MgRuBi (I4/mmm) by r2SCAN → Ru quadrupolar coupling magnitude 55.7 MHz, highest Ru NQR frequency 16.6 MHz, electric field gradient (EFG) Vzz at bismuth nuclei -28.0 ×10²¹ V/m², quadrupole asymmetry parameter for bismuth 0.00, Bi quadrupolar coupling magnitude 285 MHz, highest Bi NQR frequency 47.6 MHz
SrCuMg30O32 (P4/mmm) by r²SCAN+U → Cu quadrupolar coupling magnitude 130 MHz, highest Cu NQR frequency 65.2 MHz
Rh2GaAs (P2_1/c) by r2SCAN → As quadrupolar coupling magnitude 60.7 MHz, highest As NQR frequency 32.5 MHz
RbK2Pb2F7 (C2/m) by r2SCAN → K quadrupolar coupling magnitude 5.05 MHz, highest K NQR frequency 2.63 MHz, electric field gradient (EFG) Vzz at lead nuclei -12.2 ×10²¹ V/m², quadrupole asymmetry parameter for lead 0.13
Pd6Cu2Ge (C2/m) by r2SCAN → Ge quadrupolar coupling magnitude 34.6 MHz, highest Ge NQR frequency 5.49 MHz
NiRe2O8·4H2O (P-1) by r²SCAN+U+rVV10 → Re quadrupolar coupling magnitude 175 MHz, highest Re NQR frequency 49.5 MHz
Rb2ICl (R-3m) by r²SCAN+rVV10 → I quadrupolar coupling magnitude 73.6 MHz, highest I NQR frequency 22.1 MHz, electric field gradient (EFG) Vzz at chlorine nuclei -0.88 ×10²¹ V/m², quadrupole asymmetry parameter for chlorine 0.00, Cl quadrupolar coupling magnitude 1.75 MHz, highest Cl NQR frequency 0.873 MHz
Sr5Ca2Zn2 (Cmce) by r2SCAN → Zn quadrupolar coupling magnitude 3.52 MHz, highest Zn NQR frequency 1.02 MHz
NiCoSe4 (C2/m) by r²SCAN+rVV10 → Co quadrupolar coupling magnitude 24.4 MHz, highest Co NQR frequency 5.16 MHz
ScMgGe (Pnma) by r2SCAN → Mg quadrupolar coupling magnitude 1.49 MHz, highest Mg NQR frequency 0.394 MHz, electric field gradient (EFG) Vzz at germanium nuclei 6.07 ×10²¹ V/m², quadrupole asymmetry parameter for germanium 0.26, Ge quadrupolar coupling magnitude 28.8 MHz, highest Ge NQR frequency 4.77 MHz
CaBiPuO6 (P-31c) by r²SCAN+U → Bi quadrupolar coupling magnitude 58.0 MHz, highest Bi NQR frequency 9.67 MHz, electric field gradient (EFG) Vzz at oxygen nuclei -4.50 ×10²¹ V/m², quadrupole asymmetry parameter for oxygen 0.95, O quadrupolar coupling magnitude 2.79 MHz, highest O NQR frequency 0.744 MHz
LaZrP2 (R-3m) by r2SCAN → Zr quadrupolar coupling magnitude 7.58 MHz, highest Zr NQR frequency 2.27 MHz, electric field gradient (EFG) Vzz at phosphorus nuclei -0.29 ×10²¹ V/m², quadrupole asymmetry parameter for phosphorus 0.00